Calculated properties

SnCoBi2O6 (Pc) | r2SCAN+U+rVV10 | calculated band gap: 3.0 eV
Cr9Cd3TeS15 (P1) | DFT-r2SCAN | mean atomic volume: 20 Å^3/atom